First-principles data

- rhombohedral Cd5S3SeTe (R3m, rhombohedral), (11-20) slab, 8.5 Å thick layer: HSE06 computed direct gap E_g,dir 2.274 eV
- orthorhombic HfSnO4 (Cmmm, orthorhombic), (100) slab, 10.3 Å thick layer: HSE06@PBE computed band-gap energy 2.66 eV
- LiAgGa2Te4 (I-4): LDA (remark: doubtful: it includes the strain energy of another functional's geometry) formation energy from the elements -0.38 eV per atom
- GeSi3C3Sn (P3m1), neutral C vacancy (next to 3 Si and 1 Sn), 32-atom cell: LDA density of states N(E) averaged over approximately E_F ± 0.4 eV 0.197 states/eV per atom